* orthorhombic F₃NOs [No. 63]: r²SCAN+rVV10 Os-site Vzz 24.5 ×10²¹ V/m², ηQ(Os) 0.04, Os quadrupolar coupling constant CQ (absolute value) 510 MHz, highest Os NQR frequency 255 MHz
* monoclinic O₆Sr₂VW [No. 12]: DFT-HSE06 computed VBM–CBM gap 0.96 eV
* orthorhombic Pt₃Se₈Ta₂ [No. 55], Pt vacancy, site 2a at 0 0 0: DFT-HSE06 (0/1-) charge transition level above the VBM 0.68 eV, (0/1-) charge transition level below the CBM 0.48 eV, (1-/2-) charge transition level above the VBM 0.91 eV, (1-/2-) charge transition level below the CBM 0.26 eV
* FrAg2AuS2 [C2/m]: r²SCAN+rVV10 Au quadrupolar coupling constant CQ (absolute value) 664 MHz, highest Au NQR frequency 332 MHz
* triclinic C₁₈H₂₄Au₂Cl₂N₈P₂ [No. 2], recoil-free γ-ray resonance absorption by gold-197: r²SCAN+rVV10 ΔEQ(Au) -6.31 mm/s, Au-site Vzz -59.5 ×10²¹ V/m², ηQ(Au) 0.08
* WMoO6 [Amm2], Mo on W's site, in the growth that favours it most: r²SCAN with HSE06 band edges formation energy ΔEf with the Fermi level at the center of the bandgap 0.04 eV
* non-crystalline Fe–P (81 at.% Fe and 19 at.% P): DFT-r2SCAN (remark: a learned potential made the glass) Young modulus 127.157 GPa
* orthorhombic Au₂Ga₃Mg₃ [No. 63]: DFT-r2SCAN Au-site Vzz 17.2 ×10²¹ V/m², ηQ(Au) 0.34, Au quadrupolar coupling constant CQ (absolute value) 227 MHz, highest Au NQR frequency 116 MHz